DFT results

Calculations on Mo3Si (Pm-3n) (Cr3Si-type structure, in shear on (001) along [110], other stresses relaxed) with RPBE yield a shear stress (true) at 21% applied shear strain of 18.4 GPa, a shear stress (true) at 24.5% applied shear strain of 19.7 GPa, a shear stress (true) at 28% applied shear strain of 20.2 GPa and a shear stress (true) at 31.5% applied shear strain of 19.5 GPa.

With PBEsol, we obtain for equiatomic iron-cobalt (CoFe) (Pm-3m) (under (110)[1-11] shear, all other stress components relaxed) a shear stress (true) at 17.5% applied shear strain of 7.74 GPa, a shear stress (true) at 19.2% applied shear strain of 7.45 GPa and a shear stress (true) at 21% applied shear strain of 6.67 GPa.

With RPBE, we obtain for indium oxide (In2O3) (Ia-3) (bixbyite structure, shear on (011) along [11-1], other stress components relaxed) a shear stress (true) at 1.4% applied shear strain of 0.78 GPa, a shear stress (true) at 3.5% applied shear strain of 1.95 GPa, a shear stress (true) at 7% applied shear strain of 3.86 GPa, a shear stress (true) at 10.5% applied shear strain of 5.69 GPa, a shear stress (true) at 14% applied shear strain of 7.37 GPa and a shear stress (true) at 17.5% applied shear strain of 8.76 GPa.

Calculations on ruthenium monosilicide (RuSi) (Pm-3m) (under (112)[-1-11] shear, all other stress components relaxed) with PBEsol yield a shear stress (true) at 1.4% applied shear strain of 1.80 GPa, a shear stress (true) at 3.5% applied shear strain of 4.72 GPa, a shear stress (true) at 7% applied shear strain of 9.94 GPa, a shear stress (true) at 10.5% applied shear strain of 14.5 GPa and a shear stress (true) at 14% applied shear strain of 17.2 GPa.

With PBEsol, we obtain for CuAl2 (I4/mcm) (C16 structure, in shear on (011) along [11-1], other stresses relaxed) a shear stress (true) at 1.4% applied shear strain of 0.71 GPa, a shear stress (true) at 3.5% applied shear strain of 1.64 GPa, a shear stress (true) at 7% applied shear strain of 2.66 GPa, a shear stress (true) at 10.5% applied shear strain of 4.10 GPa, a shear stress (true) at 14% applied shear strain of 6.22 GPa and a shear stress (true) at 17.5% applied shear strain of 7.61 GPa.

With PBEsol, we obtain for cobalt aluminide (CoAl) (Pm-3m) (under (110)[001] shear, all other stress components relaxed) a shear stress (true) at 21% applied shear strain of 21.9 GPa, a shear stress (true) at 24.5% applied shear strain of 22.7 GPa, a shear stress (true) at 28% applied shear strain of 22.8 GPa, a shear stress (true) at 31.5% applied shear strain of 22.3 GPa and a shear stress (true) at 35% applied shear strain of 21.3 GPa.

With r2SCAN, we obtain for platinum dialuminide (PtAl2) (Fm-3m) (C1 fluorite lattice, fully relaxed shear along [110] on the (001) plane) (remark: past the first instability in r2SCAN) a shear stress (true) at 10.5% applied shear strain of 5.06 GPa, a shear stress (true) at 14% applied shear strain of 6.41 GPa, a shear stress (true) at 17.5% applied shear strain of 7.45 GPa, a shear stress (true) at 21% applied shear strain of 8.31 GPa, a shear stress (true) at 24.5% applied shear strain of 9.34 GPa and a shear stress (true) at 28% applied shear strain of 10.3 GPa.

Calculations on trinickel aluminide (Ni3Al) (Pm-3m) (AuCu₃-type structure, shear strain on (111) in [1-10], with all other stresses allowed to relax) with r2SCAN yield a shear stress (true) at 1.4% applied shear strain of 0.93 GPa, a shear stress (true) at 3.5% applied shear strain of 2.33 GPa, a shear stress (true) at 7% applied shear strain of 4.65 GPa, a shear stress (true) at 10.5% applied shear strain of 6.13 GPa, a shear stress (true) at 12.2% applied shear strain of 6.53 GPa and a shear stress (true) at 14% applied shear strain of 6.73 GPa.